First-principles data

According to PET-OMat-S (machine-learned potential), W3Au (Fm-3m) (remark: doubtful: the cell and its end members may not have kept one structure) has a mixing energy relative to Au and W in the Im-3m structure of 528.7 meV atom⁻¹.